With r2SCAN, we obtain for substitutional Ni on the Al site at the Σ3 (112)[1-10] symmetric tilt grain boundary of CsCl-type IrAl (on the Al site under the strongest compression, 1 solute/0.88 nm²) (remark: not checked against measurements) a segregation energy from a substitutional site in bulk IrAl (negative if bound) of 0.26 eV.